Computed values

Formula	Space group	Case	experiment	Method	Remark	Result
CeNiB4	I4/mmm	neutral Ni-on-B antisite (3-fold site), 24-atom cell, from the pure elements	-	HSE06	doubtful: it includes the strain energy of another functional's geometry	defect formation enthalpy ΔHf 1.71 eV
SbY2(100) surface	I4/mmm	6.6 Å thick film	-	PBEsol	-	vacuum work function 3.15 eV
CoIrSc2	P4/mmm	neutral H interstitial defect (H(i)), 32-atom supercell, elemental reference states	-	SevenNet-0 (machine-learned potential)	-	defect formation enthalpy ΔHf -0.32 eV
CCr3Ge	Cmcm	-	-	PBEsol	-	lattice constant a 2.841 Å; lattice constant b 10.12 Å; unit cell dimension c 7.565 Å
Ni4Sn2Sr	-	thin (101)-oriented layer, thickness ≈ 8 Å, Pt substituted for the outermost Ni	-	PBEsol	-	calculated Eg 0.00 eV
4H-ZnS	P63mc	Rh substituting for Zn (site 2 of 2), 1 in 16	undoped ZnS (4H, P63mc): band gap 3.85 eV	revPBE0	-	calculated widest DOS gap near the Fermi level EF 2.515 eV; calculated E_LUMO − E_HOMO 2.515 eV; total spin moment per cell 3 μ_B; highest spin magnetic moment among all atomic sites 1.914 μ_B
K3NaSn2Zn2	Pm	neutral H interstitial defect (H(i)), 32 atoms/cell	-	HSE06	-	highest spin magnetic moment among all atomic sites 0.027 μ_B
Sc4SbS4	C2/m	-	-	SG4	-	DOS within ~0.4 eV of EF 0.333 states/eV per atom
AlAs7Ga7Sb	R3m	neutral antisite Sb on the Ga sublattice (SbGa) (site 3 of 7), 48 atoms/cell	-	r2SCAN+rVV10	doubtful	total spin moment per cell 0.156 μ_B; highest spin magnetic moment among all atomic sites 0.022 μ_B
PdSbZr(001) surface	Pnma	7.9 Å thick film	-	mBEEF	doubtful: it includes the strain energy of another functional's geometry	surface energy γ 1.53 J/m²
Ca2Ga2O5	Ima2	-	-	PBEsol	doubtful	orientationally averaged effective hole mass (harmonic average) 1.020 m₀
Bi3S2SbSe2Te2	Cm	-	-	OFR2	doubtful: it includes the strain energy of another functional's geometry	enthalpy of mixing ΔH_mix from the C2/m end members Sb2SSeTe and Bi2SSeTe -2.700 meV/atom
lithium tetracyanoborate	P-43m	Ge-for-B substitution (GeB), 1/4 substitution	-	HSE06	-	total spin moment per cell 1 μ_B; highest spin magnetic moment among all atomic sites 0.117 μ_B
AlN2RuTi4	P-6m2	Sn-for-Ru substitution (SnRu), 1/4 substitution	-	PBEsol	doubtful	ΔE_sub -0.34 eV
GeO4Ti(110) surface	C2/m	10.5 Å thick film	-	PBEsol	-	CBM depth below vacuum 4.84 eV
Hg3MgSeTe3(11-20) surface	R3m	4.5 Å thick film	-	r2SCAN+D4	-	CBM depth below vacuum 3.69 eV